Calculated properties

Within DFT (r2SCAN), Se-site Sb (SbSe) in ZnSe (zinc(II) selenide) (charge -1) is found to have a Sb off-centering distance d$_{off}$ of 0.01 Å.